When iron on the tantalum site (FeTa) in a sheet of TaWSe4 (1 in 6) is calculated with MACE-MPA-0 (machine-learned potential), the substitution energy is 2.23 eV. We ran SevenNet-l3i5 (machine-learned potential) on Y substituting for Hf in HfTiSi4 (P-1) (1 in 6) and found that its substitution energy is 0.70 eV. We ran DFT (PBEsol) on manganese on the tungsten site (MnW) in TiW2CN2 (#187) (1 in 8) (remark: doubtful) and found that its substitution energy is 1.29 eV. When a substitutional gold atom (AuMo) in body-centered cubic molybdenum (1 in 32) is calculated with MACE-MPA-0 (machine-learned potential), the substitution energy is 1.28 eV.